- Zr3Te2S4 (P3m1): r²SCAN+rVV10 single-crystal elastic constant C11 107 GPa, single-crystal elastic constant C12 23.0 GPa, single-crystal elastic constant C13 9.8 GPa, single-crystal elastic constant C33 36.5 GPa, single-crystal elastic constant C44 9.9 GPa, single-crystal elastic constant C14 -3.3 GPa
- Na2TlSbCl6 (R3): r²SCAN+rVV10 single-crystal elastic constant C15 -0.6 GPa
- ZrIrCu4 (F-43m): r2SCAN single-crystal elastic constant C11 306 GPa, single-crystal elastic constant C12 138 GPa, single-crystal elastic constant C44 67.5 GPa
- BaSr3Au4 (Im-3m): r2SCAN single-crystal elastic constant C11 68.3 GPa, single-crystal elastic constant C12 28.4 GPa, single-crystal elastic constant C44 17.1 GPa
- Sr4Ca8Mg (C2/m): r2SCAN single-crystal elastic constant C46 2.6 GPa
- Sc7Ni2S2 (Imm2): r2SCAN single-crystal elastic constant C44 38.3 GPa, single-crystal elastic constant C55 50.1 GPa, single-crystal elastic constant C66 59.1 GPa
- Ta2Rh2InSb (I-42d): r2SCAN single-crystal elastic constant C11 267 GPa, single-crystal elastic constant C12 133 GPa, single-crystal elastic constant C13 134 GPa, single-crystal elastic constant C33 265 GPa, single-crystal elastic constant C44 77.1 GPa, single-crystal elastic constant C66 77.8 GPa
- PdGaAl4 (I41/amd): r2SCAN single-crystal elastic constant C11 143 GPa, single-crystal elastic constant C12 78.4 GPa, single-crystal elastic constant C13 75.4 GPa, single-crystal elastic constant C33 155 GPa, single-crystal elastic constant C44 68.0 GPa, single-crystal elastic constant C66 69.0 GPa